First-principles data

near-interfacial O_i defect in an a-HfO2/a-InGaZn4O7 stack, 1.9 Å into the amorphous HfO2 from interface 1, bonded to 2 Hf + 1 O at charge +2, bonded to 4 Hf at charge -2 by DFT-HSE06 (remark: one site in one model) → net spin moment, q = +2 0.00 μB, shortest bond length of the O atom, to O, charge state +2 1.448 Å, intrinsic atomic orbital (IAO) partial charge of O in charge state +2 -0.44 e
the product complex of the gas-phase reaction MoO2Br2 + Si(OSiH3)3 → MoOBr2 + Si(O)(OSiH3)3, doublet; second reactant: a molecular model of an E′ centre, which is a threefold Si with an unpaired electron; surface modeled: silica by ωB97X-D3(BJ) → Mo–O distance (bond broken in the reaction) 1.95 Å, Mo-O MBO (bond broken on reaction) 0.76, Si–O separation for the bond created by the reaction 1.62 Å, MBO of the Si–O bond that forms in the reaction 1.28
transition structure for the gas-phase conversion of WF6 and HOSiH2OSiH2OH into W(OSiH2OSiH2OH)F5 and HF, singlet path; path: proton relay through the neighboring OH; second reactant: a molecular model of a pair of neighbouring silanols; surface modeled: silica by ωB97X-D3(BJ) → W-O distance (forming bond) 2.02 Å, W–O Mayer bond order (forming bond) 0.71, H-F distance (forming bond) 1.42 Å, H–F Mayer bond order (forming bond) 0.20, H-O distance (forming bond) 1.06 Å, H–O Mayer bond order (forming bond) 0.73
SiF adsorbed on PtSi(011) with Si termination (axes b < a < c), 1.58 nm² cell by optB88-vdW//rev-vdW-DF2 (remark: not checked against measurements; lies above a mixture of thinner and denser layers in rev-vdW-DF2) → ΔEf per adsorbate at θ = 5.1 nm⁻² (ref. HF(g), SiH4(g), H2(g)) -1.50 eV